- Li<sub>3</sub>SbS<sub>3</sub> (Pna2<sub>1</sub>): r²SCAN maximum Pockels coefficient r<sub>max</sub> 1.97 pm/V, largest product of the cubed refractive index and the Pockels coefficient 25.2 pm/V, highest n³r normalized by the relative permittivity in the field direction 1.51 pm/V
- Be<sub>2</sub>Ge<sub>2</sub>As<sub>3</sub>P (C2): r²SCAN maximum Pockels coefficient r<sub>max</sub> 1.60 pm/V, largest product of the cubed refractive index and the Pockels coefficient 57.3 pm/V, highest n³r normalized by the relative permittivity in the field direction 4.81 pm/V